Calculated properties

Si solute at the Σ3 (112)[1-10] STGB in fcc Cu, ground-state solute position, one solute per 0.63 nm² of boundary; DFT-r2SCAN; minimum Si-Cu distance from the solute 2.40 Å; QTAIM charge of the Si solute 0.16 e; Si solute Voronoi volume 10.8 Å³